{"formula": "BaLaTi2O6", "sg": "P4/mmm, no. 123", "xc": "HSE", "density of states within about 0.2 eV of the Fermi level [states/eV per atom]": 0.223}
{"formula": "Sc3PdN", "sg": "I4/mcm", "xc": "SCAN+rVV10", "density of states within about 0.2 eV of the Fermi level [states/eV per atom]": 0.960}
{"formula": "HfCu3S4", "sg": "P-43m, no. 215", "xc": "r²SCAN+SOC", "remark": "doubtful: the average over energy may be far from the value at the Fermi level itself, and can even change the other way", "density of states within about 0.2 eV of the Fermi level [states/eV per atom]": 0.994}
{"formula": "WPt3", "sg": "P63/mmc, no. 194", "xc": "HSE", "remark": "doubtful", "density of states within about 0.2 eV of the Fermi level [states/eV per atom]": 0.427}
{"formula": "B11 TiCu", "case": "sheared by +1.5% between the [100] and [001] axes", "xc": "DFT-LDA", "density of states within about 0.2 eV of the Fermi level [states/eV per atom]": 0.621, "mean Fermi velocity [10⁵ m/s]": 3.847}
{"formula": "Cr3N", "sg": "P6322, no. 182", "xc": "HSE", "density of states within about 0.2 eV of the Fermi level [states/eV per atom]": 0.637}
{"formula": "TiV2Ru", "sg": "F-43m, no. 216", "case": "at 3 gigapascals", "xc": "r²SCAN", "density of states within about 0.2 eV of the Fermi level [states/eV per atom]": 1.118, "mean Fermi velocity [10⁵ m/s]": 3.842}
{"formula": "Y6O", "sg": "P-31m, no. 162", "xc": "GGA-PBEsol", "density of states within about 0.2 eV of the Fermi level [states/eV per atom]": 1.400, "shear modulus (Hill average) [GPa]": 31.18, "Young's modulus (Hill average) [GPa]": 78.40, "elastic constant C11 [GPa]": 96.79, "elastic constant C12 [GPa]": 35.22, "elastic constant C13 [GPa]": 30.05}
{"formula": "NbPd2", "sg": "I4/mmm, no. 139", "xc": "optB88-vdW", "density of states within about 0.2 eV of the Fermi level [states/eV per atom]": 0.734, "mean Fermi velocity [10⁵ m/s]": 3.223}
{"formula": "Fe3GaAl2", "sg": "P4/mmm, no. 123", "case": "-3.6% biaxial strain in (001), no Poisson relaxation", "xc": "GGA-PBEsol", "density of states within about 0.2 eV of the Fermi level [states/eV per atom]": 1.021, "spin polarisation near the Fermi level [%]": -65.82, "largest spin moment on one atom [μB]": 0.714, "energy relative to the unstrained cell [meV/atom]": 43.82, "mean in-plane stress, positive in tension [GPa]": -18.52}
{"formula": "L12 NbIr3", "case": "+3% uniaxial deformation along [110], cell otherwise fixed", "xc": "r²SCAN", "density of states within about 0.2 eV of the Fermi level [states/eV per atom]": 0.365, "mean Fermi velocity [10⁵ m/s]": 6.314, "energy relative to the unstrained cell [meV/atom]": 24.99, "uniaxial stress, positive in tension [GPa]": 17.12}
{"formula": "zirconium monosulfide", "sg": "P4/nmm, no. 129", "case": "under biaxial strain of -1.6% in the (110) plane", "xc": "HSE12s", "density of states within about 0.2 eV of the Fermi level [states/eV per atom]": 0.528}
{"formula": "MoPd8", "sg": "I4/mmm, no. 139", "xc": "HSE", "density of states within about 0.2 eV of the Fermi level [states/eV per atom]": 0.466}
{"formula": "Zr2Ti3VO2", "sg": "Imm2, no. 44", "case": "-1.2% [010] uniaxial strain", "xc": "PBEsol+U", "density of states within about 0.2 eV of the Fermi level [states/eV per atom]": 0.624}
{"formula": "MgV2Rh3", "sg": "P4/mmm, no. 123", "xc": "HSE", "density of states within about 0.2 eV of the Fermi level [states/eV per atom]": 0.456, "spin polarisation near the Fermi level [%]": 15.06, "largest spin moment on one atom [μB]": 1.492}
{"formula": "Mo2Sn3Pb", "sg": "Fmm2, no. 42", "xc": "HSEsol", "density of states within about 0.2 eV of the Fermi level [states/eV per atom]": 0.277}